interstitial In near the interface of amorphous Al2O3 on amorphous InGaZn4O7, 4.5 Å into the amorphous Al2O3 from interface 2, bonded to 6 O at charge +3, bonded to 1 Al + 1 O at charge +1 by TASK (remark: one site in one model; shallow levels aren't counted) -> q for E_VBM ≤ EF ≤ E_CBM in a-InGaZn₄O₇ 3 e
α-cristobalite SiO2(101) with 4.9 single silanols per nm², band of the O-H stretch of hydrogen-bonded OH bonded to Si (one mode per cell) at the reacting site before the step O-Ru(C5H5)* + H2O + H2O → O-Ru(OH)* + CpH + H2O (earlier: RuCp2 binds at O-H and loses Cp as CpH), 1.6 nm² cell by PBEsol (remark: not checked against measurements; rough, from few k-points) -> total in-plane IR intensity per cell (both components added) 1500 km/mol
unfunctionalized TiN(100), ordered monolayer of the sulfonic acid C6H6O3S (R-SO3H → RSO3* + ½ H2, R = phenyl), 3.74 molecules per nm², 1 per cell by optB88-vdW on rev-vdW-DF2 geometries (remark: not checked against measurements) -> average reaction energy per adsorbate (uncoated surface and gas as reference, negative = favourable) -3.17 eV
TaN (tantalum mononitride) (P6̄2m), vacancy-mediated Mo diffusion, on Ta's site, paired with a vacancy of Ta by r2SCAN (remark: not checked against measurements; may not be converged with the cell's size) -> solute–vacancy binding energy (positive = attractive) 0.41 eV
barium-doped Hf₀.₇₅Zr₀.₂₅O₂ in the polar Pca2_1 phase, Ba on 3.12% of cation sites with compensating V_O on 1.56% of O sites, stress-free, one quasi-random Hf23Zr8BaO63 cell, uniform polarization reversal with the polar and spacer layers swapping roles by r2SCAN+rVV10 (remark: another path to the same state is lower) -> transition-state volume per cation 35.70 Å³, computed energy gap (at the transition state) 4.35 eV
acid dissociation [Sr(C₄H₅O₆)(H₂O)₇]⁺(aq) ⇌ [Sr(C₄H₄O₆)(H₂O)₆](aq) + H₂O + H⁺(aq), ligand, in any protonation state: L-tartrate by ωB97M-V/C-PCM//B3LYP-D4 with no outer waters and a literature proton hydration energy (remark: the same calculation in ωB97M-V/SMD missed its lab check) -> acid dissociation exponent at 25 °C 2.6
hydrogen-covered diamond (001) with 2×1 periodicity, neutral Sn atom on C's site, 1.01 nm² cell by rev-vdW-DF2//r2SCAN+rVV10 (remark: r2SCAN+rVV10 missed its lab check; includes a rearrangement of the surface) -> E(layer 6) − E(layer 9) -0.09 eV
otherwise H-covered Si(110), band of the Si-H stretch of SiH bonded to Ge and two Si (one mode per cell) beside the reacting site before the step BH3(g) → BH2* + H* (at two bonded surface atoms (bare Ge and bare Ge)), 1.3 nm² cell by PBEsol -> harmonic wavenumber 2061 1/cm
monoclinic zirconium dioxide (P2₁/c), C on the O site (C_O), on the O site with 3 Zr neighbours at a mean 2.09 Å, net spin 1 μB at charge +5 and 0 μB at charge +4, in a metastable form at charge +4 by DD-r2SCAN (remark: it has rearranged away from the named sites; one charge is never the lowest (negative U); such values missed their lab check) -> energy released on relaxing charge state +5 from the equilibrium geometry of charge state +4 to its own 1.78 eV, Huang–Rhys factor S for relaxation in charge state +5 from the geometry of charge state +4 50, effective vibrational quantum ħΩ at charge +5 along the generalized coordinate Q between charge states +5 and +4 32 meV, energy released on relaxing charge state +4 from the equilibrium geometry of charge state +5 to its own 1.77 eV, Huang–Rhys factor S for relaxation in charge state +4 from the geometry of charge state +5 37, effective vibrational quantum ħΩ at charge +4 along the generalized coordinate Q between charge states +5 and +4 44 meV
gaseous HO2, name: hydroperoxyl radical by binary-encounter-Bethe (BEB) theory on G0W0 levels//ωB97X-D3(BJ) (remark: not checked against measurements) -> total ionization cross section at an incident electron energy of 100 eV 3.58 Å², total ionization cross section at an incident electron energy of 200 eV 3.16 Å², total ionization cross section at an incident electron energy of 500 eV 2.02 Å², total ionization cross section at an incident electron energy of 1000 eV 1.27 Å²
4H-silicon carbide (P6₃mc), pair made of Sc on the Si site and Mg on the Si site (Sc_Si–Mg_Si), 4H polytype, charge 0, spin 3/2, on the hexagonal site of Si and the quasi-cubic site of Si, about Cs symmetry, nucleus: C with 3 Si at 1.85 to 1.86 Å and 1 Mg at 2.11 Å, 3.29 Å from the atom with the most spin, mean of 2 alike by HSE06 (remark: the ground state is unsure) -> isotropic ¹³C hyperfine coupling constant 12.4 MHz, ¹³C anisotropic hyperfine parameter b (A∥ = a + 2b) 13.3 MHz, atomic spin population (Voronoi partitioning) 0.422 electrons, s-projected spin magnetization within the atom's PAW sphere 0.013 electrons, Np↑ − Np↓ in the atom's PAW sphere 0.233 electrons
Ti–N hydrolysis step in wet etching of surface-oxidized titanium nitride by aqueous acid (H₃O⁺ on the Ti(OH)₃-NHTi(OH)₃ cluster), 3 further explicit waters, etchant at 1 mol/L, hydrolysis by B3LYP-D4/C-PCM (remark: this method missed its lab check; rough, as its top isn't a saddle; the metal has fewer neighbors than in many solids, so may react far more easily than its film; the metal may hold too few waters; ωB97M-V's barriers on metals are below measured ones; forms with a further bridge, which can be much lower, were left out) -> free-energy increase ΔG at 25 °C between the two states identified by ωB97M-V as setting the barrier 21.2 kJ/mol
Ga vacancy-H complex in the near-interface region of Al₂O₃ on (0001) GaN, 3.4 Å into the GaN from interface 1, the Ga face, (0001), of GaN against Al2O3 by HSE06 (remark: one site in one model; this method missed its lab check) -> isotropic hyperfine coupling constant A_iso of the 14N nucleus with the most spin density, charge state 0 15.6 MHz
O interstitial in amorphous In-Ga-Zn-O (In:Ga:Zn = 1:3:6), mean over sites by HISS (remark: a learned potential made the glass; not checked against measurements; it may sooner change its charge at some sites; a lower hop is often missed) -> lowest single-hop barrier (charge -2, the spare oxide ion moves on) 0.85 eV
non-polar orthorhombic (Pbcn) HfO2 with La on 12.5% of the cation sites and compensating vacancies on 3.12% of the O sites, with the dopants filling adjacent cation planes in turn, normal to the polar phase's c axis, stress-free, Hf28La4O62 cell by r2SCAN (remark: not checked against measurements; the polar phase is strongly distorted) -> ΔE vs. Pca2_1 44.2 meV per formula unit
KTaO3 (Pm-3m), cubic perovskite structure, in tension along [100], other stresses relaxed by r2SCAN -> elastic modulus E in the small-strain limit 442 GPa